Computed values

Task: estimate the hybrid DFT (HSE06) result for Co2Se3 (R-3c).
Answer: calculated E_gap 0.0 eV

Q: What does hybrid DFT (HSE06) give for a (11-20) slab of TaCoNiSi3 (R3m) (slab thickness = 5.8 Å)?
A: The calculated E_gap is 0.0 eV.

Q: What does hybrid DFT (HSE06) give for a (100) slab of HfCu2Si2 (I4/mmm) (slab thickness = 7.4 Å)?
A: The calculated E_gap is 0.0 eV.

Task: estimate the hybrid DFT (HSE06) result for Pd7Cu4In (P-1).
Answer: calculated E_gap 0.0 eV